First-principles data

compound; symmetry; case; method; computed electronic band gap [eV]
Tl2MnSnTe4; I-42m; (001) biaxial strain, ε = -2%; GW (G₀W₀@r²SCAN); 0.90
BaGe4O9 (barium tetragermanate); P321; -; DFT (r2SCAN); 4.04
Nb7W6O30; P3; -; DFT (r2SCAN); 0.00
LaFe2Zn2C; P4/mmm; -; HSE12; 0.00
PdCo4; C2/m; -; DFT-PBEsol; 0.00
SrGe2I6; C2/m; +2% biaxial (001) strain at constant perpendicular cell length; B3LYP; 3.34
MgZn5S3Te3; P3m1; -; TPSSh; 1.00
Sc2Ti2O7; Fd-3m; -; HSE12s; 4.36